Relaxed structures from a DFT study of interstitial Ni at the threading edge (a-type) dislocation in GaN (P63mc)

They can include metastable forms and reference structures, such as a clean host or a free molecule. Learned potentials proposed many of the starting structures, and made any amorphous part.

The defect in the perfect supercell (Ga336N336Ni, charge +1, net moment 1 μB), relaxed in r2SCAN:
673
Lattice="17.5099 -19.2996 0 20.6935 19.2996 0 0 0 10.3674" pbc="T T T"
Ga 17.51 -17.538 0.008
Ga 22.337 -14.703 0.002
Ga 14.287 -11.909 0.007
Ga 20.732 -11.908 0.007
Ga 15.901 -9.151 0
Ga 19.119 -9.15 0
Ga 3.205 1.801 0.001
Ga 34.998 1.801 0.001
Ga 33.376 4.595 0.002
Ga 15.733 -14.75 0.124
Ga 19.287 -14.75 0.124
Ga 17.51 -11.799 0.086
N 11.139 -11.946 1.949
N 23.881 -11.945 1.949
N 9.549 -9.189 1.948
N 12.73 -9.185 1.949
N 22.29 -9.184 1.949
N 25.471 -9.188 1.948
N 7.958 -6.434 1.947
N 11.14 -6.43 1.948
N 14.323 -6.426 1.949
N 20.697 -6.426 1.949
N 23.88 -6.429 1.948
N 27.062 -6.432 1.947
N 30.244 -6.435 1.946
N 6.368 -3.679 1.947
N 9.55 -3.675 1.947
N 12.733 -3.672 1.947
N 15.918 -3.672 1.948
N 19.103 -3.671 1.947
N 22.287 -3.672 1.947
N 25.47 -3.674 1.947
N 28.652 -3.677 1.947
N 31.835 -3.68 1.947
N 1.593 -0.929 1.948
N 4.778 -0.925 1.949
N 7.96 -0.92 1.948
N 11.143 -0.917 1.947
N 14.326 -0.916 1.947
N 17.51 -0.916 1.946
N 20.694 -0.916 1.946
N 23.878 -0.917 1.946
N 27.06 -0.919 1.947
N 30.243 -0.921 1.948
N 33.425 -0.926 1.949
N 36.61 -0.929 1.948
N 9.553 1.839 1.948
N 12.736 1.84 1.947
N 15.919 1.84 1.946
N 19.102 1.84 1.946
N 22.285 1.84 1.946
N 25.468 1.839 1.946
N 28.65 1.838 1.948
N 7.966 4.597 1.95
N 11.146 4.596 1.947
N 14.328 4.596 1.946
N 17.51 4.596 1.946
N 20.693 4.596 1.946
N 23.876 4.596 1.946
N 27.057 4.596 1.947
N 30.238 4.596 1.95
N 9.553 7.354 1.948
N 12.736 7.353 1.946
N 15.919 7.352 1.946
N 19.102 7.352 1.945
N 22.285 7.352 1.946
N 25.468 7.352 1.946
N 28.65 7.353 1.948
N 11.144 10.109 1.947
N 14.327 10.108 1.946
N 17.51 10.107 1.946
N 20.693 10.107 1.946
N 23.877 10.107 1.946
N 27.06 10.108 1.947
N 15.917 12.863 1.946
N 19.101 12.862 1.946
N 22.285 12.863 1.946
N 25.469 12.863 1.947
N 17.509 15.617 1.947
N 20.693 15.617 1.947
N 23.878 15.617 1.947
N 17.51 -17.475 1.955
N 15.894 -14.713 2.012
N 19.126 -14.713 2.012
N 22.295 -14.705 1.954
N 14.321 -11.942 1.953
N 17.51 -11.926 1.993
N 20.698 -11.941 1.953
N 15.915 -9.18 1.952
N 19.105 -9.18 1.952
N 17.51 -6.427 1.95
N 3.19 1.831 1.952
N 6.371 1.837 1.951
N 31.832 1.836 1.951
N 35.014 1.831 1.952
N 33.418 4.594 1.953
Ga 14.283 -15.649 2.625
Ga 17.51 -15.645 2.597
Ga 20.736 -15.648 2.625
Ga 12.721 -12.866 2.592
Ga 22.299 -12.865 2.592
Ga 15.905 -12.85 2.607
Ga 19.115 -12.85 2.607
Ga 11.137 -10.105 2.589
Ga 14.32 -10.093 2.592
Ga 17.51 -10.067 2.614
Ga 20.701 -10.093 2.592
Ga 23.884 -10.104 2.588
Ga 27.065 -10.107 2.586
Ga 9.549 -7.35 2.587
Ga 28.653 -7.352 2.586
Ga 12.73 -7.343 2.588
Ga 15.915 -7.334 2.591
Ga 19.106 -7.334 2.591
Ga 22.29 -7.342 2.588
Ga 25.472 -7.349 2.586
Ga 4.778 -4.601 2.586
Ga 7.96 -4.597 2.586
Ga 11.142 -4.591 2.587
Ga 14.325 -4.585 2.587
Ga 17.511 -4.584 2.587
Ga 20.696 -4.585 2.587
Ga 23.879 -4.59 2.586
Ga 27.061 -4.594 2.586
Ga 30.242 -4.599 2.586
Ga 3.188 -1.849 2.588
Ga 6.373 -1.845 2.587
Ga 9.554 -1.838 2.587
Ga 12.736 -1.834 2.586
Ga 15.919 -1.832 2.586
Ga 19.103 -1.831 2.586
Ga 22.286 -1.833 2.586
Ga 25.468 -1.836 2.586
Ga 28.649 -1.84 2.586
Ga 31.83 -1.846 2.587
Ga 35.014 -1.85 2.588
Ga 1.602 0.902 2.589
Ga 4.788 0.906 2.592
Ga 7.967 0.916 2.588
Ga 11.147 0.92 2.586
Ga 14.329 0.922 2.585
Ga 17.511 0.923 2.585
Ga 20.693 0.922 2.585
Ga 23.875 0.921 2.585
Ga 27.056 0.918 2.586
Ga 30.236 0.914 2.588
Ga 33.415 0.905 2.591
Ga 36.601 0.901 2.589
Ga 6.385 3.672 2.593
Ga 9.56 3.676 2.588
Ga 12.739 3.677 2.586
Ga 15.92 3.678 2.585
Ga 19.102 3.678 2.584
Ga 22.284 3.677 2.585
Ga 25.464 3.676 2.586
Ga 28.643 3.674 2.588
Ga 31.818 3.671 2.593
Ga 7.968 6.435 2.588
Ga 11.148 6.434 2.586
Ga 14.329 6.433 2.585
Ga 17.511 6.433 2.584
Ga 20.693 6.433 2.584
Ga 23.875 6.433 2.585
Ga 27.056 6.433 2.586
Ga 30.236 6.434 2.588
Ga 12.736 9.19 2.585
Ga 15.919 9.189 2.585
Ga 19.101 9.188 2.584
Ga 22.284 9.188 2.585
Ga 25.467 9.189 2.585
Ga 28.649 9.191 2.587
Ga 14.326 11.944 2.585
Ga 17.509 11.943 2.585
Ga 20.693 11.943 2.585
Ga 23.877 11.944 2.585
Ga 27.06 11.945 2.586
Ga 15.915 14.698 2.586
Ga 19.1 14.697 2.586
Ga 22.286 14.697 2.586
Ga 20.693 17.45 2.587
N 17.51 -15.632 4.546
N 12.729 -12.868 4.542
N 15.914 -12.86 4.55
N 19.106 -12.86 4.55
N 22.291 -12.867 4.542
N 11.142 -10.108 4.541
N 14.325 -10.101 4.542
N 20.695 -10.101 4.542
N 23.878 -10.107 4.541
N 27.061 -10.109 4.539
N 9.551 -7.352 4.54
N 25.469 -7.351 4.539
N 28.652 -7.353 4.538
N 12.734 -7.348 4.541
N 15.917 -7.343 4.543
N 19.104 -7.343 4.543
N 22.287 -7.347 4.54
N 4.778 -4.599 4.539
N 7.961 -4.596 4.539
N 11.143 -4.593 4.539
N 14.326 -4.589 4.54
N 17.51 -4.589 4.54
N 20.695 -4.589 4.539
N 23.878 -4.592 4.539
N 27.06 -4.595 4.538
N 30.242 -4.597 4.538
N 3.187 -1.844 4.54
N 6.371 -1.841 4.54
N 9.553 -1.838 4.539
N 12.735 -1.835 4.539
N 15.919 -1.834 4.539
N 19.102 -1.834 4.538
N 22.285 -1.834 4.538
N 25.468 -1.837 4.538
N 28.65 -1.839 4.539
N 31.832 -1.842 4.54
N 35.016 -1.844 4.54
N 1.601 0.909 4.538
N 4.781 0.914 4.544
N 7.962 0.918 4.541
N 11.145 0.92 4.539
N 14.327 0.921 4.538
N 17.51 0.922 4.538
N 20.693 0.921 4.538
N 23.876 0.921 4.538
N 27.059 0.919 4.539
N 30.241 0.917 4.541
N 33.423 0.913 4.544
N 36.603 0.909 4.538
N 6.374 3.675 4.545
N 9.555 3.676 4.54
N 12.737 3.677 4.538
N 15.919 3.677 4.538
N 19.102 3.677 4.537
N 22.285 3.677 4.537
N 25.467 3.676 4.538
N 28.648 3.675 4.54
N 31.83 3.674 4.544
N 7.962 6.434 4.541
N 11.144 6.434 4.539
N 14.327 6.434 4.538
N 17.51 6.434 4.537
N 20.693 6.433 4.537
N 23.876 6.433 4.538
N 27.059 6.433 4.539
N 30.242 6.433 4.541
N 12.734 9.19 4.538
N 15.918 9.19 4.537
N 19.102 9.189 4.537
N 22.285 9.189 4.538
N 25.469 9.19 4.538
N 28.652 9.19 4.539
N 14.325 11.945 4.538
N 17.509 11.945 4.538
N 20.693 11.945 4.538
N 23.878 11.945 4.538
N 27.062 11.946 4.539
N 15.916 14.701 4.538
N 19.101 14.701 4.539
N 22.286 14.701 4.539
N 20.694 17.457 4.54
N 14.31 -15.634 4.559
N 20.71 -15.633 4.559
N 17.51 -10.09 4.553
Ga 17.51 -17.491 5.157
Ga 15.906 -14.708 5.162
Ga 19.114 -14.708 5.162
Ga 22.302 -14.703 5.189
Ga 11.133 -11.944 5.181
Ga 14.31 -11.936 5.172
Ga 17.51 -11.93 5.168
Ga 20.71 -11.935 5.172
Ga 23.887 -11.943 5.18
Ga 9.546 -9.188 5.179
Ga 12.727 -9.181 5.18
Ga 15.911 -9.174 5.186
Ga 19.109 -9.174 5.186
Ga 22.294 -9.18 5.18
Ga 25.474 -9.186 5.178
Ga 7.958 -6.434 5.178
Ga 11.139 -6.428 5.178
Ga 14.322 -6.423 5.179
Ga 17.51 -6.422 5.18
Ga 20.698 -6.422 5.179
Ga 23.882 -6.427 5.178
Ga 27.063 -6.432 5.177
Ga 30.244 -6.435 5.177
Ga 6.369 -3.681 5.178
Ga 9.551 -3.675 5.178
Ga 12.733 -3.671 5.178
Ga 15.918 -3.669 5.178
Ga 19.103 -3.668 5.178
Ga 22.288 -3.67 5.178
Ga 25.47 -3.673 5.177
Ga 28.652 -3.677 5.177
Ga 31.833 -3.682 5.178
Ga 1.595 -0.935 5.179
Ga 4.78 -0.929 5.18
Ga 7.963 -0.921 5.179
Ga 11.144 -0.917 5.178
Ga 14.327 -0.915 5.177
Ga 17.511 -0.914 5.177
Ga 20.694 -0.914 5.177
Ga 23.877 -0.916 5.177
Ga 27.059 -0.919 5.178
Ga 30.24 -0.923 5.178
Ga 33.422 -0.929 5.179
Ga 36.608 -0.935 5.179
Ga 3.192 1.822 5.189
Ga 6.375 1.834 5.181
Ga 9.556 1.838 5.179
Ga 12.737 1.84 5.177
Ga 15.92 1.841 5.177
Ga 19.102 1.841 5.176
Ga 22.284 1.84 5.177
Ga 25.466 1.839 5.177
Ga 28.647 1.837 5.179
Ga 31.828 1.833 5.181
Ga 35.011 1.822 5.189
Ga 7.97 4.596 5.18
Ga 11.149 4.596 5.178
Ga 14.329 4.596 5.177
Ga 17.511 4.596 5.176
Ga 20.693 4.596 5.176
Ga 23.874 4.596 5.177
Ga 27.055 4.595 5.178
Ga 30.234 4.595 5.18
Ga 33.411 4.595 5.189
Ga 9.557 7.354 5.178
Ga 12.738 7.353 5.177
Ga 15.919 7.352 5.176
Ga 19.102 7.351 5.176
Ga 22.284 7.351 5.176
Ga 25.466 7.352 5.177
Ga 28.646 7.353 5.178
Ga 11.145 10.11 5.177
Ga 14.327 10.108 5.177
Ga 17.51 10.106 5.176
Ga 20.693 10.106 5.176
Ga 23.876 10.107 5.177
Ga 27.058 10.108 5.178
Ga 15.917 12.861 5.177
Ga 19.101 12.86 5.177
Ga 22.285 12.861 5.177
Ga 25.469 12.862 5.177
Ga 17.507 15.614 5.178
Ga 20.693 15.614 5.178
Ga 23.879 15.614 5.178
N 17.51 -17.509 7.106
N 15.903 -14.711 7.114
N 19.117 -14.711 7.114
N 22.294 -14.703 7.141
N 11.137 -11.945 7.134
N 14.306 -11.933 7.125
N 17.51 -11.923 7.117
N 20.713 -11.933 7.125
N 23.883 -11.945 7.134
N 9.548 -9.189 7.132
N 12.729 -9.183 7.133
N 15.913 -9.18 7.138
N 19.107 -9.179 7.138
N 22.291 -9.183 7.133
N 25.472 -9.188 7.131
N 7.958 -6.434 7.131
N 11.14 -6.43 7.131
N 14.323 -6.426 7.132
N 17.51 -6.426 7.133
N 20.697 -6.426 7.132
N 23.881 -6.429 7.131
N 27.062 -6.432 7.13
N 30.244 -6.435 7.13
N 6.368 -3.679 7.131
N 9.55 -3.675 7.131
N 12.733 -3.672 7.131
N 15.918 -3.671 7.131
N 19.103 -3.671 7.131
N 22.288 -3.672 7.13
N 25.47 -3.674 7.13
N 28.652 -3.677 7.13
N 31.835 -3.68 7.13
N 1.595 -0.933 7.132
N 4.778 -0.925 7.133
N 7.96 -0.92 7.132
N 11.143 -0.917 7.131
N 14.326 -0.916 7.13
N 17.51 -0.916 7.13
N 20.694 -0.916 7.13
N 23.878 -0.917 7.13
N 27.06 -0.918 7.13
N 30.243 -0.921 7.131
N 33.425 -0.925 7.132
N 36.608 -0.933 7.132
N 3.186 1.83 7.142
N 6.37 1.837 7.134
N 9.553 1.839 7.132
N 12.736 1.84 7.13
N 15.919 1.84 7.13
N 19.102 1.84 7.129
N 22.285 1.84 7.13
N 25.468 1.839 7.13
N 28.65 1.838 7.132
N 31.833 1.836 7.134
N 35.017 1.83 7.141
N 7.965 4.596 7.133
N 11.146 4.596 7.131
N 14.328 4.596 7.13
N 17.51 4.596 7.129
N 20.693 4.596 7.129
N 23.876 4.596 7.13
N 27.058 4.596 7.13
N 30.238 4.596 7.133
N 33.419 4.596 7.141
N 9.554 7.354 7.131
N 12.736 7.353 7.13
N 15.919 7.352 7.129
N 19.102 7.352 7.129
N 22.285 7.352 7.129
N 25.467 7.352 7.13
N 28.649 7.353 7.131
N 11.144 10.109 7.13
N 14.327 10.108 7.13
N 17.51 10.107 7.129
N 20.693 10.107 7.129
N 23.877 10.107 7.13
N 27.06 10.108 7.13
N 15.917 12.862 7.13
N 19.101 12.862 7.13
N 22.285 12.862 7.13
N 25.469 12.863 7.13
N 17.508 15.616 7.13
N 20.693 15.616 7.13
N 23.879 15.616 7.131
Ga 17.51 -15.686 7.673
Ga 15.893 -12.842 7.714
Ga 19.127 -12.841 7.714
Ga 14.313 -15.631 7.763
Ga 20.707 -15.631 7.763
Ga 12.72 -12.864 7.772
Ga 22.3 -12.864 7.772
Ga 11.136 -10.105 7.771
Ga 14.318 -10.092 7.771
Ga 17.51 -10.086 7.765
Ga 20.703 -10.091 7.771
Ga 23.884 -10.103 7.77
Ga 27.065 -10.107 7.77
Ga 28.653 -7.352 7.769
Ga 9.549 -7.35 7.77
Ga 12.73 -7.342 7.77
Ga 15.915 -7.334 7.771
Ga 19.105 -7.334 7.771
Ga 22.291 -7.341 7.77
Ga 25.472 -7.348 7.77
Ga 4.778 -4.602 7.769
Ga 7.96 -4.597 7.77
Ga 11.142 -4.591 7.77
Ga 14.325 -4.585 7.77
Ga 17.511 -4.584 7.77
Ga 20.696 -4.584 7.77
Ga 23.879 -4.589 7.769
Ga 27.061 -4.594 7.769
Ga 30.242 -4.599 7.769
Ga 3.19 -1.851 7.77
Ga 35.013 -1.852 7.77
Ga 6.373 -1.844 7.77
Ga 9.554 -1.838 7.77
Ga 12.736 -1.833 7.769
Ga 15.919 -1.831 7.769
Ga 19.103 -1.831 7.769
Ga 22.286 -1.832 7.769
Ga 25.468 -1.836 7.769
Ga 28.649 -1.84 7.769
Ga 31.83 -1.845 7.77
Ga 1.601 0.896 7.771
Ga 4.787 0.908 7.772
Ga 7.966 0.916 7.771
Ga 11.147 0.92 7.77
Ga 14.329 0.922 7.769
Ga 17.511 0.923 7.769
Ga 20.693 0.922 7.768
Ga 23.875 0.921 7.769
Ga 27.056 0.918 7.769
Ga 30.236 0.914 7.771
Ga 33.416 0.908 7.772
Ga 36.602 0.896 7.77
Ga 6.383 3.672 7.771
Ga 9.56 3.676 7.77
Ga 12.739 3.677 7.769
Ga 15.92 3.678 7.768
Ga 19.102 3.678 7.768
Ga 22.284 3.677 7.768
Ga 25.464 3.676 7.769
Ga 28.644 3.675 7.77
Ga 31.821 3.671 7.771
Ga 7.968 6.434 7.771
Ga 11.148 6.434 7.769
Ga 14.329 6.434 7.769
Ga 17.511 6.433 7.768
Ga 20.693 6.433 7.768
Ga 23.875 6.433 7.769
Ga 27.056 6.433 7.769
Ga 30.235 6.433 7.771
Ga 12.736 9.19 7.769
Ga 15.919 9.189 7.768
Ga 19.101 9.188 7.768
Ga 22.284 9.188 7.768
Ga 25.467 9.189 7.769
Ga 28.648 9.191 7.77
Ga 14.325 11.944 7.769
Ga 17.509 11.943 7.768
Ga 20.693 11.943 7.769
Ga 23.877 11.943 7.769
Ga 27.06 11.945 7.769
Ga 15.915 14.697 7.769
Ga 19.1 14.696 7.769
Ga 22.286 14.696 7.769
Ga 20.693 17.448 7.769
Ni 17.509 -13.922 9.399
N 14.268 -15.651 9.725
N 17.511 -15.743 9.686
N 20.753 -15.65 9.725
N 12.73 -12.866 9.729
N 22.289 -12.865 9.729
N 15.892 -12.814 9.722
N 19.128 -12.815 9.722
N 11.14 -10.107 9.724
N 14.32 -10.09 9.726
N 20.7 -10.089 9.726
N 23.88 -10.106 9.724
N 27.062 -10.109 9.723
N 17.51 -10.049 9.723
N 9.551 -7.351 9.723
N 25.47 -7.35 9.723
N 28.652 -7.353 9.722
N 12.732 -7.342 9.724
N 15.914 -7.33 9.724
N 19.106 -7.329 9.724
N 22.289 -7.342 9.723
N 4.779 -4.6 9.723
N 7.961 -4.597 9.723
N 11.143 -4.591 9.723
N 14.325 -4.585 9.723
N 17.51 -4.584 9.723
N 20.696 -4.584 9.723
N 23.878 -4.59 9.722
N 27.06 -4.595 9.722
N 30.241 -4.598 9.722
N 3.191 -1.849 9.723
N 6.374 -1.844 9.723
N 9.554 -1.838 9.723
N 12.735 -1.834 9.722
N 15.919 -1.832 9.722
N 19.102 -1.832 9.722
N 22.286 -1.833 9.722
N 25.468 -1.836 9.722
N 28.649 -1.84 9.722
N 31.829 -1.845 9.723
N 35.012 -1.849 9.723
N 1.604 0.897 9.726
N 4.79 0.906 9.725
N 7.966 0.916 9.724
N 11.146 0.92 9.723
N 14.328 0.922 9.722
N 17.511 0.922 9.721
N 20.693 0.922 9.721
N 23.876 0.921 9.722
N 27.057 0.918 9.722
N 30.237 0.915 9.724
N 33.413 0.905 9.725
N 36.599 0.897 9.726
N 6.39 3.671 9.725
N 9.56 3.675 9.723
N 12.739 3.677 9.722
N 15.92 3.678 9.721
N 19.102 3.678 9.721
N 22.284 3.677 9.721
N 25.465 3.676 9.722
N 28.643 3.674 9.723
N 31.813 3.67 9.725
N 7.963 6.433 9.725
N 11.145 6.434 9.723
N 14.327 6.434 9.722
N 17.51 6.434 9.721
N 20.693 6.433 9.721
N 23.876 6.433 9.722
N 27.058 6.433 9.723
N 30.24 6.433 9.725
N 12.735 9.19 9.722
N 15.918 9.189 9.721
N 19.102 9.189 9.721
N 22.285 9.189 9.721
N 25.468 9.189 9.722
N 28.651 9.19 9.723
N 14.325 11.945 9.722
N 17.509 11.945 9.721
N 20.693 11.944 9.722
N 23.878 11.945 9.722
N 27.062 11.945 9.722
N 15.914 14.699 9.722
N 19.1 14.699 9.722
N 22.287 14.699 9.722
N 20.693 17.452 9.723
Ga 11.127 -11.941 10.365
Ga 23.893 -11.939 10.364
Ga 9.544 -9.187 10.363
Ga 12.72 -9.173 10.364
Ga 22.3 -9.172 10.364
Ga 25.476 -9.185 10.362
Ga 7.957 -6.434 10.362
Ga 11.137 -6.426 10.362
Ga 14.319 -6.415 10.364
Ga 17.51 -6.415 10.364
Ga 20.702 -6.415 10.363
Ga 23.884 -6.424 10.362
Ga 27.063 -6.431 10.361
Ga 30.244 -6.436 10.361
Ga 6.37 -3.683 10.362
Ga 9.551 -3.675 10.362
Ga 12.732 -3.668 10.362
Ga 15.918 -3.666 10.362
Ga 19.104 -3.666 10.362
Ga 22.289 -3.667 10.361
Ga 25.471 -3.673 10.361
Ga 28.651 -3.678 10.361
Ga 31.832 -3.684 10.361
Ga 1.599 -0.947 10.363
Ga 4.785 -0.935 10.364
Ga 7.964 -0.923 10.363
Ga 11.145 -0.917 10.362
Ga 14.327 -0.914 10.361
Ga 17.511 -0.913 10.361
Ga 20.695 -0.913 10.361
Ga 23.877 -0.915 10.361
Ga 27.058 -0.919 10.361
Ga 30.238 -0.924 10.362
Ga 33.418 -0.936 10.363
Ga 36.604 -0.947 10.363
Ga 6.381 1.831 10.366
Ga 9.558 1.838 10.362
Ga 12.738 1.84 10.361
Ga 15.92 1.841 10.36
Ga 19.102 1.841 10.36
Ga 22.284 1.841 10.36
Ga 25.465 1.839 10.361
Ga 28.645 1.836 10.362
Ga 31.822 1.83 10.366
Ga 7.98 4.596 10.364
Ga 11.152 4.596 10.362
Ga 14.33 4.596 10.361
Ga 17.511 4.596 10.36
Ga 20.693 4.596 10.36
Ga 23.873 4.596 10.36
Ga 27.052 4.595 10.362
Ga 30.224 4.595 10.364
Ga 9.559 7.355 10.362
Ga 12.738 7.353 10.361
Ga 15.92 7.352 10.36
Ga 19.102 7.351 10.36
Ga 22.284 7.351 10.36
Ga 25.465 7.352 10.361
Ga 28.645 7.354 10.362
Ga 11.146 10.11 10.361
Ga 14.327 10.107 10.36
Ga 17.51 10.106 10.36
Ga 20.693 10.106 10.36
Ga 23.875 10.106 10.361
Ga 27.058 10.108 10.361
Ga 15.917 12.86 10.361
Ga 19.101 12.859 10.361
Ga 22.285 12.859 10.361
Ga 25.469 12.861 10.361
Ga 17.506 15.61 10.362
Ga 20.693 15.61 10.362
Ga 23.88 15.611 10.362
